Calculated properties

TaSe2 [P6_3/mmc], sheet, 4L / PBE+D3(BJ) / cleaving energy 0.6 J/m2
ZnSnSe2 [R3m], sheet, 1-layer-thick film / PBE+D3(BJ) / cleaving energy 0.4 J/m2
SnSSe [P21/m], sheet, 2 layers / PBE+D3(BJ) / cleaving energy 0.3 J/m2
NiSe [P4/nmm], sheet, 3L / PBE+D3(BJ) / cleaving energy 0.9 J/m2
Bi3Se4 [R-3m], sheet, 2 layers / DFT-LDA / cleaving energy 0.3 J/m2
ordered FeS0.5Se0.5 [P4mm], sheet, 1-layer-thick film / PBE+D3(BJ) (remark: doubtful) / cleaving energy 0.5 J/m2
SnSb2Te4 [R-3m], sheet, 1 layer / rVV10 / cleaving energy 0.4 J/m2
ordered Zr0.5Ti0.5Te2 [P2/m], sheet, 3L / DFT-LDA / cleaving energy 0.3 J/m2